First-principles data

formula & case & method & remark & harmonic vibrational frequency (intensity-weighted average) [1/cm] & harmonic frequency with H replaced by D [1/cm] \\
\hline
α-cristobalite SiO$_{2}$(101) surface with 4.9 single silanol groups per nm² & band of the O-H stretch of weakly hydrogen-bonded OH bonded to Si (2 modes per cell) at the reacting site after the step In-O-H* + HfCl4 → In-O-HfCl3* + HCl (earlier: InMe3 binds at O-H and loses Me as CH4, then H2O replaces the grafted group's Me with OH, releasing CH4 (twice)), 1.6 nm² cell & r2SCAN+rVV10 & such values missed their lab check in r2SCAN+rVV10; the product may have lower forms & 3763 & 2740 \\